We ran GGA-PBEsol on Ag2Zn2InGaS6 (P1, no. 1) (remark: doubtful: it relaxed to a cell whose proportions differ from the given one's by over 8%) and found that its threshold energy for strong absorption (10 per micrometer) is 2.464 eV, its R(589 nm) is 24.72 %, its RI at 589 nm is 2.947, its k at 589 nm is 0.285, its RI at 193 nm is 2.449 and its k at 193 nm is 1.904.
When a (100)-oriented Ni4Cu3 surface (I4/mmm, no. 139) (3.7-Å-thick slab) is calculated with r²SCAN, the mean nearest-neighbour (NN) spacing is 2.365 Å, the film thickness (nucleus to nucleus) is 2.460 Å and the minimum nearest-neighbour distance is 2.254 Å.
When a fluorine dopant on a nitrogen site in HfZrN (P3m1, no. 156) (site fraction 1/9) is calculated with GGA-PBEsol, the ΔE_sub is 0.49 eV.
We ran GGA-PBEsol on an iridium dopant on a cobalt site (next to 4 Sc and 4 Zr) in Sc2ZrCo3 (P-3m1, no. 164) (site fraction 1/18) (remark: doubtful) and found that its density of electronic states g(E) within roughly 0.4 eV on either side of the Fermi level is 0.596 states/eV per atom, its cell spin magnetic moment is 7.132 Bohr magnetons and its maximum atom-resolved spin moment is 0.658 Bohr magnetons.
When Ti4NiBi2 (I4/mcm, no. 140) is calculated with HSE, the density of electronic states g(E) within roughly 0.4 eV on either side of the Fermi level is 0.637 states/eV per atom.
We ran r2SCAN+D3(BJ)-ATM+SOC on a neutral Ta-on-Cu antisite in TiTaCu2Ge4 (P4mm) (32-atom cell) and found that its density of electronic states g(E) within roughly 0.4 eV on either side of the Fermi level is 0.293 states/eV per atom.
When the (010) surface of CuHg2InSe4 (Cm) (8.4 Å film) is calculated with GGA-PBEsol, the ionization potential (IP) is 5.06 eV.
We ran TPSS on Ba2SH2 (P-3m1, no. 164) and found that its computed E_gap is 2.50 eV.
When neutral platinum on the silver site (8-fold site) in Ag3PtF7 (Cm, no. 8) (calculated in a cell of 33 atoms) is calculated with GGA-PBEsol, the average outward relaxation of the first-neighbor shell around the defect is 0.008 Å and the maximum displacement of a host atom from its unrelaxed position is 0.924 Å.
We ran GGA-PBEsol on the (010) surface of Hf2CuGe (P21/m) (11.2 Å film) and found that its density of electronic states g(E) within roughly 0.2 eV on either side of the Fermi level is 0.905 states/eV per atom.
When Ti4Ru (R-3m, no. 166) is calculated with vdW-DF, the density of electronic states g(E) within roughly 0.2 eV on either side of the Fermi level is 1.063 states/eV per atom.
When a titanium dopant on a lead site in alpha-lead(II) oxide (P4/nmm, no. 129) (site fraction 1/16) is calculated with DFT-LDA, the computed maximum gap around the Fermi energy is 1.398 eV and the computed E_LUMO − E_HOMO is 0.000 eV. Experimentally, undoped PbO (α-PbO litharge, tetragonal, P4/nmm) has a band gap of 1.92 eV.